Simulation summary

* 2H-phase WSe2 (P63/mmc) with 1% S-for-Se substitution (dopant concentration 3.2×10²⁰ cm⁻³), bulk layered material, ordered neutral dopants, lattice constants fixed at pristine r2SCAN+rVV10 values, SOC neglected: TASK on r²SCAN+rVV10 geometries (remark: not checked against measurements) conduction valley energy at k = K + 0.25(H − K) relative to the CBM in the undoped host 0.186 eV, doping-induced change in the energy of the electron valley at 0.25 along the K→H line above the conduction band edge -0.006 eV, depth of the valence valley at K below the valence band edge in the undoped host 0.222 eV, doping-induced change in the depth of the K valence valley below the VBM 0.007 eV
* 2H-phase WSe2 (P63/mmc) with 4.17% Tc-for-W substitution (dopant concentration 6.7×10²⁰ cm⁻³), bulk vdW solid, neutral dopant array, undoped-host lattice parameters from r2SCAN+rVV10, site point group mm2, SOC off: r²SCAN on r²SCAN+rVV10 geometries (remark: not checked against measurements; another form is close in energy, and other methods may prefer it) conduction valley energy at k = K + 0.25(H − K) relative to the CBM in the undoped host 0.255 eV, doping-induced change in the energy of the electron valley at 0.25 along the K→H line above the conduction band edge 0.018 eV, depth of the valence valley at K below the valence band edge in the undoped host 0.224 eV, doping-induced change in the depth of the K valence valley below the VBM -0.013 eV